First-principles data

When F3 Ga1 H3 N1 (Aem2) (biaxially strained by +1.5% in the (010) plane) is calculated with GLLB-SC (remark: doubtful), the hole mass (harmonic mean over directions) is 6.298 m_e. When AgGaSO (P1) (P1 order with 60% unlike pairs) is calculated with r²SCAN (remark: doubtful), the hole mass (harmonic mean over directions) is 1.444 m_e. When Ca2 Pt1 Rh1 Si2 (P21/m) (biaxially strained by -1.5% in the (001) plane) is calculated with PET-OMat-S (machine-learned potential), the volume is 19.7 Å³ per atom. When N1 Ti6 Y2 (P-3m1) is calculated with r²SCAN, the volume is 18.9 Å³ per atom. We ran r²SCAN on As1 Ba2 F2 P1 Ru2 (Imma) (+3% shear deformation between [100] and [001]) and found that its mean distance to the nearest neighbour is 2.476 Å, its shortest distance from As to its first shell of neighbours is 2.439 Å and its longest distance from As to its first shell of neighbours is 2.451 Å. When O1 Pb1 Sc3 (Pm-3m) is calculated with SevenNet-l3i5 (machine-learned potential), the longitudinal speed of sound in a polycrystal is 4.933 km/s, the transverse speed of sound in a polycrystal is 2.688 km/s and the elastic Debye temperature is 339.3 K. When kyanite (Al2SiO5) (P-1) (-3.6% biaxial strain in the (100) plane, other dimensions held) is calculated with r²SCAN, the hole mass (harmonic mean over directions) is 1.988 m_e, the energy relative to the unstrained cell is 40.65 meV/atom and the mean in-plane stress, positive in tension is -20.57 GPa. We ran HSE06 on In2 K2 S3 Te1 (C2) (biaxially strained by +1% in the (010) plane) and found that its longest distance from Te to its first shell of neighbours is 2.805 Å and its strain normal to the (010) plane is -0.748 %. We ran GGA-PBEsol on Au5 Bi2 Co1 Cu4 (Cm) (remark: not the ground state) and found that its volume is 16.9 Å³ per atom. We ran GGA-PBEsol on Mg1 Se2 Zn1 (Pmn21) (remark: doubtful: it relaxed to a cell whose proportions differ from the given one's by over 8%) and found that its calculated band gap is 1.79 eV. We ran r2SCAN+D3(BJ)-ATM on C2 Cl4 N3 P1 (Cmcm) (at 2 GPa) and found that its volume is 17.4 Å³ per atom. We ran r²SCAN on N3 P1 Zn2 (Cmce) and found that its hole mass (harmonic mean over directions) is 1.188 m_e and its median energy of the optical transitions is 7.886 eV. We ran r²SCAN on Si6CSn4Ge (P1) (-1% biaxial strain in the (010) plane) and found that its longest distance from Sn to its first shell of neighbours is 2.642 Å and its strain normal to the (010) plane is 0.521 %. When Fe1 Pt2 Zn1 (P4/mmm) (biaxially strained by +1.2% in the (001) plane) is calculated with PBEsol+SOC, the calculated band gap is 0.00 eV. When Al1 Ga3 N4 (P3m1) (ε_[0001] = +0.8%, uniaxial) is calculated with GLLB-SC, the hole mass (harmonic mean over directions) is 0.711 m_e. We ran GGA-PBEsol on Al1 Co1 N1 O1 (Pmc21) (remark: not the ground state) and found that its volume is 10.7 Å³ per atom. We ran rVV10 on Mo1 Se1 Te1 (C2/m) and found that its energy of formation is -0.19 eV per atom. We ran HSE06 on Ca2 Nb1 O6 Sc1 (Fm-3m) (fixed Sr2ScNbO6 cell) and found that its calculated smallest direct gap is 4.276 eV. When Cu1 Ru1 Sc1 Sn1 (F-43m) (fixed ScCoCuSn cell) is calculated with LAK, the density of states within about 0.2 eV of the Fermi level is 0.620 states/eV per atom and the mean Fermi velocity is 4.615 10⁵ m/s. When Ga10 La2 Ni1 (I4/mmm) is calculated with GGA-PBE, the largest spin moment on one atom is 0.000 μB. When Mo3 Ru2 V4 (P-3m1) is calculated with r²SCAN, the lattice constant a is 4.290 Å, the lattice constant c is 7.933 Å, the density is 9.109 g/cm³, the mean distance to the nearest neighbour is 2.603 Å, the shortest distance from Ru to its first shell of neighbours is 2.577 Å and the longest distance from Ru to its first shell of neighbours is 3.047 Å. We ran r²SCAN on a two-dimensional crystal of Nb1 S2 (+2% in-plane uniaxial strain perpendicular to the shortest lattice vector) and found that its work function is 5.42 eV. We ran r²SCAN on Cd2 Mn1 N4 P1 (Amm2) (fixed Zn2MnPN4 cell) and found that its bulk modulus is 309 GPa. We ran r²SCAN on Cu2 Pt1 Sc2 (I4/mmm) (ε_[110] = -0.8%, uniaxial) and found that its density of states within about 0.2 eV of the Fermi level is 0.358 states/eV per atom, its energy relative to the unstrained cell is 0.595 meV/atom and its uniaxial stress, positive in tension is -1.464 GPa. We ran GGA-PBEsol on Co1 Gd1 In5 (P4/mmm) and found that its transverse speed of sound in a polycrystal is 2.205 km/s and its elastic Debye temperature is 262.3 K. We ran r²SCAN on As2 O3 (P-421c) and found that its elastic constant C13 is 3.25 GPa, its elastic constant C33 is 112.4 GPa, its elastic constant C44 is 6.44 GPa, its Poisson's ratio (Hill average) is 0.191, its longitudinal speed of sound in a polycrystal is 2.693 km/s and its transverse speed of sound in a polycrystal is 1.664 km/s. As measured, As2 O3 (amorphous) has a Poisson's ratio of 0.32. We ran HSE06 on lapieite (CuNiSbS3) (biaxially strained by -1% in the (001) plane) and found that its calculated band gap is 1.38 eV. When Cr4 In1 Te8 (F-43m) (noncoplanar tetrahedral spin state) is calculated with HSE06, the net moment is 0.00 μB per atom. We ran PET-MAD-S 1.6 (machine-learned potential) on Ge1 O4 W1 (Pnna) (biaxially strained by -1% in the (001) plane) and found that its energy relative to the unstrained cell is 1.411 meV/atom and its mean in-plane stress, positive in tension is -1.751 GPa. When L12 VRh3 (+1.6% equibiaxial strain in (001), other strain components zero) is calculated with r2SCAN+rVV10, the mean Fermi velocity is 4.929 10⁵ m/s, the energy relative to the unstrained cell is 13.21 meV/atom and the mean in-plane stress, positive in tension is 9.598 GPa. We ran optB88-vdW on Pb1 Sr1 Te2 (P4/mmm) and found that its volume is 36.4 Å³ per atom. We ran GFN1-xTB (tight binding) on As1 In6 P4 Sb1 (C222) and found that its volume is 27.9 Å³ per atom.